Calculated properties

## gaseous AlMe2(hfac)⁺, doublet, cation of: (hexafluoroacetylacetonato)dimethylaluminium
ωB97X-D3(BJ) results
shortest distance from the central aluminum atom to a ligand carbon atom: 1.927 Å
longest Al–C distance from the central atom to a ligand: 2.212 Å
distance from the aluminum centre to a ligand oxygen atom: 1.788 Å
angle between two Al–C bonds: 101 deg
smallest angle between Al–C and Al–O bonds at the same Al atom: 104 deg
maximum C-Al-O angle: 125 deg